Task: estimate the r2SCAN+rVV10//rev-vdW-DF2 result for the sublimation 1/4 Zn4(C5H9O2)4(Et)4(s) → ZnC7H14O2(g) (C5H9O2 has SMILES [O-]CC1CCCO1) (molecular crystal, space group I41/a, 2 formula units per primitive cell) (remark: the same calculation in rev-vdW-DF2 missed its lab check on differences between like compounds).
Answer: static-lattice sublimation energy 151.5 kJ mol⁻¹ and ΔH_sub(298 K) 148.4 kJ mol⁻¹